According to DFT (PBEsol), V10CuAg (C2/m) (remark: doubtful: the cell and its end members may not have kept one structure) has a mixing energy relative to V5Ag and V5Cu in the Cmmm structure of 8.196 meV/atom.